Calculations on CdZn2S3 (space group P3m1, #156) (under biaxial strain of -1.6% in the (0001) plane) with GGA-PBE yield a hole effective mass (harmonic mean over directions) of 0.501 mₑ.

With r²SCAN, we obtain for TaVO5 (space group Pmc21, #26) (remark: doubtful) a hole effective mass (harmonic mean over directions) of 3.632 mₑ.

With GGA-PBE, we obtain for CTiO4 (space group I41/amd, #141) a hole effective mass (harmonic mean over directions) of 2.008 mₑ, a polycrystalline shear modulus in the Voigt-Reuss-Hill approximation of 113.0 GPa and a VRH-averaged elastic modulus E of 281.5 GPa.

With GGA-PBE, we obtain for a sheet of ZnGe2O3 a hole effective mass (harmonic mean over directions) of 3.299 mₑ.

Calculations on ferroelectric orthorhombic HfO2 (ε_[100] = -1%, uniaxial) with GGA-PBE yield a hole effective mass (harmonic mean over directions) of 1.843 mₑ, a total energy per atom referenced to zero strain of 1.159 meV/atom and a uniaxial tensile stress (negative in compression) of -3.088 GPa.

With GGA-PBEsol, we obtain for In3Ga2AlP6 (space group Cm, #8) a hole effective mass (harmonic mean over directions) of 0.199 mₑ.

Calculations on Pb4Zn2SeTe5 (space group Pm, #6) (+1% strain along the [100] axis, no transverse cell relaxation) with GGA-PBE (remark: doubtful) yield a hole effective mass (harmonic mean over directions) of 0.623 mₑ.

Calculations on Ca5ZnO6 (space group P-6m2) with PBE+rVV10L yield a hole effective mass (harmonic mean over directions) of 3.614 mₑ.

With GGA-PBEsol, we obtain for KLaHfTiO6 (space group F-43m) (at 8 GPa) (remark: doubtful) a hole effective mass (harmonic mean over directions) of 1.243 mₑ.

With PW91, we obtain for MgTiO3 (space group C2/c, #15) (remark: doubtful) a hole effective mass (harmonic mean over directions) of 3.316 mₑ.

Calculations on ordered Mg0.4Zn0.6O (space group R3m, #160) with GGA-PBE yield a hole effective mass (harmonic mean over directions) of 0.742 mₑ.

Calculations on an isolated sheet of GaS with PW91 (remark: doubtful) yield a hole effective mass (harmonic mean over directions) of 3.594 mₑ.

With GGA-PBEsol, we obtain for La3Y3TaNbO14 (space group P1) (+1.6% biaxial strain in the (001) plane) a hole effective mass (harmonic mean over directions) of 2.035 mₑ, a total energy per atom referenced to zero strain of 4.658 meV/atom and a ⟨σ∥⟩ (tension positive) of 3.477 GPa.

Calculations on ordered Ge0.5Si0.5C (space group P63mc, #186) (in the TiSiC2 lattice) with GGA-PBE yield a hole effective mass (harmonic mean over directions) of 0.577 mₑ.

Calculations on ordered Al0.25Ga0.75N (space group P3m1, #156) (ε_[11-20] = -0.75%, uniaxial) with GGA-PBEsol yield a hole effective mass (harmonic mean over directions) of 0.520 mₑ, a total energy per atom referenced to zero strain of 0.576 meV/atom and a uniaxial tensile stress (negative in compression) of -2.239 GPa.

With r²SCAN, we obtain for YLu2ScO6 (space group R3, #146) (+1% biaxial strain in (11-20), no Poisson relaxation) (remark: doubtful) a hole effective mass (harmonic mean over directions) of 1.251 mₑ.

With AM05, we obtain for Sr2CaTi3O9 (space group P4/mmm) (at 3 GPa) (remark: doubtful) a hole effective mass (harmonic mean over directions) of 1.110 mₑ.

Calculations on PBr3 (space group P63, #173) with LDA yield a hole effective mass (harmonic mean over directions) of 9.065 mₑ, a polycrystalline shear modulus in the Voigt-Reuss-Hill approximation of 12.15 GPa, a VRH-averaged elastic modulus E of 31.26 GPa, a single-crystal elastic constant C11 of 41.90 GPa and a single-crystal elastic constant C12 of 14.68 GPa.

Calculations on ZnAl2O4 spinel (space group Fd-3m, #227) (+2.4% biaxial strain in (001), no Poisson relaxation) with PBEsol+U yield a hole effective mass (harmonic mean over directions) of 1.444 mₑ.

Calculations on CaAl2HfO6 (space group Imm2, #44) (ε_[100] = +2.4%, uniaxial) with GLLB-SC yield a hole effective mass (harmonic mean over directions) of 1.483 mₑ.

Calculations on ordered Cd0.5Zn0.5Se (space group P-4m2, #115) (under biaxial strain of +3% in the (001) plane) with r2SCAN+rVV10 (remark: doubtful: the result may have an error that comes from the set-up or the analysis) yield a hole effective mass (harmonic mean over directions) of 0.362 mₑ.

Calculations on Tl3AsS3 (space group R3m, #160) (at a pressure of 1.5 GPa) with GLLB-SC yield a hole effective mass (harmonic mean over directions) of 0.417 mₑ.

With PW91, we obtain for ordered Si0.5Ge0.5 (space group Imm2, #44) (ε_[100] = +0.8%, uniaxial) a hole effective mass (harmonic mean over directions) of 0.150 mₑ.

Calculations on SnSi2O6 (space group C2, #5) with r²SCAN (remark: doubtful) yield a hole effective mass (harmonic mean over directions) of 2.954 mₑ.